compound & space group & theory & ΔE$_f$ [eV/atom] \\
\hline
FeTe$_3$I$_2$ & Cmcm & DFT (r2SCAN) & 0.01 \\
SrPdPb & Pnma & DFT (PBE) & -0.60 \\
LiAsTe2 & Cc & DFT (r2SCAN) & -0.42 \\
PtAuF$_6$ & C2/m & DFT (r2SCAN) & -1.25 \\